First-principles data

| Crystal | Space group | Case | Method | Remark | Result |
|---|---|---|---|---|---|
| polar Pca2₁ phase of ZrO$_{2}$ with 9.38 cat.% Ni and compensating vacancies on 4.69% of O sites | - | no applied stress, one SQS realization with cell contents Zr$_{29}$Ni$_{3}$O$_{61}$ | r2SCAN+rVV10 | - | average low-frequency dielectric constant at constant strain 29.9; long-axis (a) static dielectric constant, strain-clamped 21.8; κ along b (static, fixed strain) 26.0; static dielectric tensor component ε$_{33}$ at fixed strain, with 3 along the polar axis c 41.8 |
| fully strained (unrelaxed in-plane) epitaxial W layer on Nb(110) | - | - | r2SCAN+rVV10 | this method missed its lab check on wetting | formation energy per atom of monolayer 1 relative to the unstrained bulk metal (negative = wetting) 0.65 eV; formation energy per atom of monolayer 2 relative to the unstrained bulk metal 0.05 eV; formation energy per atom of monolayer 3 relative to the unstrained bulk metal 0.12 eV; difference in surface energy between the 1 ML-covered and clean substrate, film atoms referenced to the bulk metal 1.35 J m⁻²; E$_{b}$ per atom at 1 ML vs. free atoms (positive = bound) 7.71 eV; energy change per atom on swapping the first monolayer with the substrate's outermost layer -0.61 eV |
| Ga dangling bond (backed by three N) with added H near the interface of SiO2 on the polar faces of Al0.25Ga0.75N | - | cation-polar (0001) Al$_{0.25}$Ga$_{0.75}$N/SiO$_{2}$ interface #1, site 0.5 Å into Al$_{0.25}$Ga$_{0.75}$N | HSE06 | one site in one model; a lower structure may be missing; not checked against measurements | energy released on binding a free H atom, with the defect in charge state 0 both before and after 3.32 eV; energy gain on capture of a neutral H atom from vacuum (Fermi level at the Al$_{0.25}$Ga$_{0.75}$N conduction-band minimum, positive if exothermic) 3.27 eV |
| Ru | P63/mmc | C migration by the interstitial mechanism, in the fastest direction, along [001] | RPBE + harmonic transition-state theory on rescaled r2SCAN geometries and vibrations | the same calculation in r2SCAN missed its lab check on diffusivities | base-10 logarithm of the diffusivity D (m²/s) at 100 °C -25.4; base-10 logarithm of the diffusivity D (m²/s) at 400 °C -16.8; base-10 logarithm of the diffusivity D (m²/s) at 800 °C -12.8; activation energy for diffusion from the Arrhenius slope at 400 °C 1.43 eV; log10 of the diffusion pre-exponential factor D$_{0}$ (m²/s) at 400 °C -6.1 |
| electron-induced dipolar dissociation of gaseous COCl$_{2}$ into O⁻ and CCl$_{2}$⁺ | - | - | r2SCAN-D4//ωB97X-D3(BJ) | not checked against measurements | thermochemical onset at 0 K 14.73 eV |
| orthorhombic Ni$_{5}$Al$_{3}$ | Cmmm | interstitial nickel, in the setting with a < b | r2SCAN + defect scattering theory | not checked against measurements; a host atom left its site as it relaxed | orientationally averaged specific residual resistivity (dilute limit) 24.3 μΩ cm per at.%; a-axis residual resistivity per atomic percent in the dilute limit 19.5 μΩ cm per at.%; b-axis residual resistivity per atomic percent in the dilute limit 36.4 μΩ cm per at.%; dilute-limit defect resistivity per at.% for current along c 17.0 μΩ cm per at.% |
| C | Fd-3m | Sb on C's site, charge +1, no free-carrier scattering, 1e20 defects/cm³ | PBEsol (partly with r2SCAN force constants) + T-matrix and Boltzmann transport | the same calculation in r2SCAN missed its lab check on dopants that give free carriers; from a small supercell, whose images affect the defect strongly | mean phonon-defect scattering rate at 4 THz (mass perturbation only) 7.3 ns⁻¹; mean phonon-defect scattering rate at 6 THz (mass perturbation only) 150 ns⁻¹; mean phonon-defect scattering rate at 8 THz (mass perturbation only) 780 ns⁻¹; mean phonon-defect scattering rate at 12 THz (mass perturbation only) 96 ns⁻¹; mean phonon-defect scattering rate at 16 THz (mass perturbation only) 59 ns⁻¹; mean phonon-defect scattering rate at 24 THz (mass perturbation only) 80 ns⁻¹ |
| a stack of amorphous HfO2 between TaN(001) electrodes | - | interface 1 | PBEsol | one small model of the interface; the same calculation in HSE06 failed its lab check | electron Schottky barrier height at the metal/oxide interface 0.73 eV |
| the gas-phase dissociative ionization e⁻ + CCl2BrI → CCl2Br⁺ + I + 2 e⁻ | - | - | CCSD(T)//ωB97X-D3(BJ) | - | thermochemical onset at 0 K 9.62 eV |
| solution reaction H$_{2}$O + Sn(OH)$_{3}$(OSi(OH)$_{3}$) → Si(OH)$_{4}$ + Sn(OH)$_{4}$ (solvent: water) | - | in pure water, 1 M undissociated molecules, continuum solvation only | ωB97M-V/SMD//B3LYP-D4 | checked against only a few measurements | Gibbs free energy change for the reaction at 25 °C -6.4 kJ/mol; electronic reaction energy 20.4 kJ/mol |
| beta-Ga$_{2}$O$_{3}$ | C2/m | nitrogen on the oxygen site complexed with an oxygen vacancy, charge -1, on the O site with 3 Ga at 1.84 to 1.94 Å and the O site with 4 Ga at 1.87 to 2.07 Å, atom: Ga with 4 O at 1.92 to 2.12 Å and 1 N at 1.94 Å, 1.9 Å from the defect | r2SCAN | - | QTAIM atomic charge of Ga in the ground state 1.82 e; Bader charge difference Δq of Ga (defective minus pristine crystal) -0.18 e |
| aqueous cleavage of the Si-O bond of Si(CH(CH3)2)(OH)2-OSiH3 (a cluster model of a low-k film or a silane's monolayer) by HF | - | 3 additional explicit H₂O, etchant at 1 mol L⁻¹, associative reaction path | ωB97M-V/C-PCM//B3LYP-D4 | this method missed its lab check | free energy of the pre-reaction complex with respect to the isolated reactants at 25 °C 24.0 kJ/mol; activation free energy ΔG‡ from the isolated reactants to TS1 at 25 °C (H transfer with formation of the Si-F bond) 73.5 kJ/mol; free-energy difference at 25 °C (first intermediate, an adduct, minus separated reactants) 72.3 kJ/mol; ΔG of the second intermediate vs. separated reactants (adduct, 25 °C) 45.8 kJ/mol; G$_{rel}$ of the 3rd TS (Si-O bond-breaking step, T = 25 °C, zero at isolated reactants) 45.5 kJ/mol; Gibbs energy ΔG of the post-reactive complex relative to the reactants at infinite separation (25 °C) 10.5 kJ/mol |
| gas-phase reaction Hf(NMe2)3(OtBu) → Hf(NMe2)3 + OtBu | - | - | a collision-limit estimate on ωB97M(2)//PBE0-D3(BJ) | not checked against measurements | log10 of an upper bound on the high-pressure rate constant in s⁻¹ at 200 °C -38.7; log10 of an upper bound on the high-pressure rate constant in s⁻¹ at 300 °C -28.6; log10 of an upper bound on the high-pressure rate constant in s⁻¹ at 400 °C -21.4 |
| sublimation 1/2 Ga2(OtBu)6(s) → GaC12H27O3(g) | - | molecular crystal, space group P-1, 1 formula unit per primitive cell, hypothetical packing copied from the In analogue, an ordered model of a disordered crystal | r2SCAN+rVV10//rev-vdW-DF2 | the same calculation in rev-vdW-DF2 missed its lab check on differences between like compounds | static sublimation energy without vibrational contributions 177.8 kJ/mol; latent heat of sublimation at 298 K 173.1 kJ/mol |
| monoclinic HfZrO$_{4}$ | Pc | nitrogen interstitial, ordered alloy, at the energy minimum of the migration path | r2SCAN | a rival form or path lies close; not checked against measurements | lowest principal value of the force dipole tensor at defect charge q = -3, Fermi level at the top of the valence band (positive when it dilates the crystal) 2.7 eV; intermediate principal value of the elastic dipole tensor (positive = expansive) for charge state -3, Fermi level at the VBM 13.4 eV; largest eigenvalue of the defect force-dipole tensor at charge -3, with the Fermi level at the valence band edge (positive when the defect expands the lattice) 25.7 eV |
| single Sn dopant replacing a host atom 4.6 Å under the Mo(100) surface | - | - | RPBE on rescaled rev-vdW-DF2 geometries | the same calculation in rev-vdW-DF2 missed its lab check on pure metals | substitution energy referenced to solid α-Sn and solid Mo 1.15 eV |
| gaseous RhOI2 | - | name: diiodooxorhodium | PBE0-D3(BJ)//ωB97X-D3(BJ) | not checked against measurements | vertical ionization energy 9.08 eV; adiabatic IE with rearrangement upon ionization 9.40 eV; adiabatic electron affinity EA_ad 3.42 eV |
| the gas-phase dissociative ionization e⁻ + GaBr3(NCMe) → GaBr2(NCMe)⁺ + Br + 2 e⁻ | - | NCMe: acetonitrile | B2GP-PLYP-D3(BJ)//ωB97X-D3(BJ) | not checked against measurements | thermochemical onset at 0 K 9.97 eV |
| HF-facilitated reaction of water with SiH$_{3}$-F that breaks the Si–F bond in aqueous solution | - | 3 additional explicit H₂O, etchant at 1 mol L⁻¹, associative reaction path | PBE0-D3(BJ)/SMD//B3LYP-D4 | this method missed its lab check; the change with temperature is unreliable | log10 of the reaction rate per bond in 1/s from the Eyring equation at 80 °C with 1 M etchant 2.7 |
| isolated Sc⁰–Ta⁰ atom pair | - | lowest electronic state found, relative to the separated-atom limit | scalar-relativistic CCSD(T) | not checked against measurements | interatomic potential at 0.4 Å 3954.1 eV; interatomic potential at 0.45 Å 2754.7 eV; interatomic potential at 0.5 Å 1967.7 eV; interatomic potential at 0.6 Å 1076.2 eV; interatomic potential at 0.7 Å 620.8 eV; interatomic potential at 0.8 Å 364.9 eV |
| a Si dangling bond (backed by three C) near the interface of SiO2 on 4H-SiC(1-100) | - | 0.2 Å into the 4H-SiC from interface 1, total charge 0, reaction: Si• + H2 → Si-H + H | HISS | one path at one site in one model; a doubtful saddle; no saddle lies above both ends; the same calculation in HSE06 missed its lab check | transition-state energy, E$_{TS}$, with the bare neutral dangling bond and H$_{2}$ in the gas phase as the energy zero 0.93 eV |
| SiC | P63mc | S on Si's site at the triple Shockley stacking fault (5,3) on (0001), 4H polytype, Zhdanov numbers counted towards the Si face, charge 0 | PBEsol on rescaled r2SCAN geometries (VASP) | not checked against measurements; a lower structure may be missing | segregation energy at the site closest to the fault plane (relative to the bulk cubic site, negative if bound) -0.151 eV |
| clean (0001)-oriented α-Al$_{2}$O$_{3}$ surface | - | surface Al atom (bonded to 3 O, and to Ru of the adsorbate; 0.5 Å above the adsorbate-free surface's top heavy atom) beside intact adsorbed RuCp2, coverage = 0.73/nm2 | r2SCAN+rVV10 | - | d(Al–O) 1.74 angstrom; Al–Ru bond length to the adsorbate 2.88 angstrom |
| pristine (100) surface of TiN | - | reaction RuCp2 → C10H9Ru* + H* (by C-H scission, on the surface's metal atoms; RuCp2 = bis(cyclopentadienyl)ruthenium) at a full inhibitor layer of 3-hexyne (bound by hexyne → C6H9* + ½ H2; 2.8 per nm²), less one molecule per cell,, 1.78 nm² surface unit cell, gas-phase pressure of 10 Pa | transition-state theory on r2SCAN+rVV10 | not checked against measurements; assumes that the H is carried off; with estimated vibrations | log₁₀ of the net reaction rate per surface site (s⁻¹) at 150 °C, side reactions ignored -8.0; log₁₀ of the net reaction rate per surface site (s⁻¹) at 250 °C, side reactions ignored -6.4; log₁₀ of the net reaction rate per surface site (s⁻¹) at 350 °C, side reactions ignored -5.3 |